Hf in place of one Si atom 4.6 Å below the Si-terminated NiSi2(111) surface | r2SCAN+rVV10 on rescaled rev-vdW-DF2 geometries (remark: the same calculation in rev-vdW-DF2 missed its lab check on pure metals) | substitution energy E_sub (Hf on the Si site, elemental solid reference states) 0.27 eV
single substitutional Pt impurity in the surface plane of Ir(100) | BEEF-vdW on rescaled rev-vdW-DF2 geometries (remark: the same calculation in rev-vdW-DF2 missed its lab check on pure metals; the real surface reconstructs, unlike this one) | substitution energy E_sub (Pt on the Ir site, elemental solid reference states) -0.47 eV | segregation energy relative to the equivalent site 3.8 Å below the surface (negative if this site is favored) -0.67 eV
TaSi2(10-12) slab containing one Si_Ta antisite defect 4.2 Å from its Si-terminated surface | r2SCAN+rVV10 on rescaled rev-vdW-DF2 geometries (remark: the same calculation in rev-vdW-DF2 missed its lab check on pure metals) | substitution energy E_sub (Si on the Ta site, elemental solid reference states) 4.38 eV
Rh_Sc defect 0.2 Å beneath the Al/Sc-terminated (111) surface of Al3Sc | r2SCAN+rVV10 on rescaled rev-vdW-DF2 geometries (remark: the same calculation in rev-vdW-DF2 missed its lab check on pure metals) | substitution energy E_sub (Rh on the Sc site, elemental solid reference states) 0.16 eV | segregation energy relative to the equivalent site 4.9 Å below the surface (negative if this site is favored) -0.95 eV
Si in place of one Ti atom 1.0 Å below the Si-terminated C54-TiSi2(111) surface, axes a < b < c | BEEF-vdW on rescaled rev-vdW-DF2 geometries (remark: the same calculation in rev-vdW-DF2 missed its lab check on pure metals; the clean surface is partly reconstructed; a whole plane shifted sideways, so it may depend on the slab's size) | substitution energy E_sub (Si on the Ti site, elemental solid reference states) 2.66 eV | segregation energy relative to the equivalent site 4.7 Å below the surface (negative if this site is favored) -1.43 eV
RhAl(110) slab with one Cl atom substituted at the Al site 2.2 Å below its Al/Rh-terminated surface | RPBE on rescaled rev-vdW-DF2 geometries (remark: the same calculation in rev-vdW-DF2 missed its lab check on pure metals) | substitution energy of Cl for Al (Cl referenced to gas-phase HCl minus ½ H2, Al to solid Al) 5.95 eV | segregation energy relative to the equivalent site 4.3 Å below the surface (negative if this site is favored) -0.44 eV
single Sc-for-Co substitution 3.8 Å under the terminating Si plane of CoSi2(111), Sc displaced from the lattice site after relaxation | r2SCAN+rVV10 on rescaled rev-vdW-DF2 geometries (remark: the same calculation in rev-vdW-DF2 missed its lab check on pure metals; the thin clean slab is slightly more stable with its upper planes slid; a host atom moved far off its site) | substitution energy ΔE_sub (Sc source: solid Sc, Co sink: bulk ferromagnetic Co) 1.82 eV
stepped Rh(211) with one top-plane Rh atom replaced by Ru | rev-vdW-DF2 (remark: this method missed its lab check on pure metals) | substitution energy E_sub (Ru on the Rh site, elemental solid reference states) 0.51 eV | segregation energy relative to the equivalent site 4.5 Å below the surface (negative if this site is favored) 0.47 eV
S_Ir defect 0.3 Å beneath the Al/Ir-terminated (110) surface of IrAl, S displaced from the lattice site after relaxation | BEEF-vdW on rescaled rev-vdW-DF2 geometries (remark: the same calculation in rev-vdW-DF2 missed its lab check on pure metals; metastable, as the impurity lies lower away from the site) | ΔE for host + H2S(g) → host with S replacing one Ir + H2(g) + Ir(s) 0.21 eV | segregation energy relative to the equivalent site 4.4 Å below the surface (negative if this site is favored) -3.68 eV
Sb in place of one Nb atom 4.1 Å below the Si-terminated NbSi2(10-12) surface | BEEF-vdW on rescaled rev-vdW-DF2 geometries (remark: the same calculation in rev-vdW-DF2 missed its lab check on pure metals; metastable, as a structure with a displaced host atom lies lower) | formation energy of substitutional Sb at the Nb site relative to SbH3(g) − 3/2 H2(g) and Nb(s) 3.79 eV
Hf_Si in PtSi(011) (Si termination, depth 3.1 Å), lattice constants ordered b < a < c | r2SCAN+rVV10 on rescaled rev-vdW-DF2 geometries (remark: the same calculation in rev-vdW-DF2 missed its lab check on pure metals) | substitution energy E_sub (Hf on the Si site, elemental solid reference states) -0.36 eV | segregation energy relative to the equivalent site 5.1 Å below the surface (negative if this site is favored) -0.49 eV
Al in place of one Ti atom 4.5 Å below the Ti(0001) surface | BEEF-vdW on rescaled rev-vdW-DF2 geometries (remark: the same calculation in rev-vdW-DF2 missed its lab check on pure metals; magnetic, but relaxed without spin) | substitution energy E_sub (Al on the Ti site, elemental solid reference states) -0.99 eV
substitutional Ir on the Ti site in amorphous Ti38B25N37, mean of the per-site values | RPBE on r2SCAN geometries (remark: not checked against measurements; a learned potential made the glass) | substitutional formation energy referenced to bulk Ir and bulk Ti 2.86 eV
single As-for-Si substitution 0.4 Å under the terminating Sc plane of ScSi(010), axes c < a < b | BEEF-vdW on rescaled rev-vdW-DF2 geometries (remark: the same calculation in rev-vdW-DF2 missed its lab check on pure metals) | formation energy of substitutional As at the Si site relative to AsH3(g) − 3/2 H2(g) and Si(s) -1.10 eV | segregation energy relative to the equivalent site 5.4 Å below the surface (negative if this site is favored) -0.19 eV
I in place of one Si atom 4.5 Å below the Si-terminated IrSi(011) surface, axes b < a < c | BEEF-vdW on rescaled rev-vdW-DF2 geometries (remark: the same calculation in rev-vdW-DF2 missed its lab check on pure metals; a whole plane shifted sideways, so it may depend on the slab's size) | substitution energy of I for Si (I referenced to gas-phase HI minus ½ H2, Si to solid Si) 3.63 eV
Ta_Cu in CuAl2(001) (θ phase, Al-terminated, site depth 3.5 Å) | rev-vdW-DF2 (remark: this method missed its lab check on pure metals; a whole plane shifted sideways, so it may depend on the slab's size) | substitution energy E_sub (Ta on the Cu site, elemental solid reference states) 1.97 eV